[DFT (r2SCAN)] Bi on Mo's site in amorphous MoN, mean over sites (remark: not checked against measurements; a learned potential made the glass): substitutional energy with respect to bulk bismuth and bulk molybdenum = 4.35 eV
[r²SCAN+rVV10] adsorbate-free Al(111), F atom (bonded to C; one of 2 alike) of intact adsorbed CF2, adsorbed at an areal density of 0.91/nm² (remark: at best metastable, as a reacted form is lower): bond length d(F-C) = 1.38 Å, height h above the top non-H atom of the adsorbate-free slab = 2.7 Å
[HSE06 on r²SCAN geometries] heavily sodium-doped ZnTe (F-43m, 1.1×10²¹ dopant atoms/cm³ on 6.25% of the zinc sites), periodically arranged neutral impurities, cell dimensions from r2SCAN+rVV10 for the undoped crystal, no spin-orbit interaction (remark: not checked against measurements): number of delocalised holes introduced per dopant = 1, calculated band gap Eg of the undoped host = 2.283 eV
[r²SCAN+rVV10//rev-vdW-DF2] reaction H2* → 2 H* on Ru/Si-terminated CsCl-type RuSi(110) precovered with 8.2 Cl per nm², slab cell with a surface area of 0.97 nm² (remark: the same calculation in rev-vdW-DF2 missed its lab check on clean surfaces' barriers; the layer rearranges into a higher form than its reference, and a lower one may exist; the layer has a lower arrangement that the search missed; the surface itself rearranges; the search may have missed a lower arrangement of the layer): transition-state energy relative to the adsorbed reactant = 0.68 eV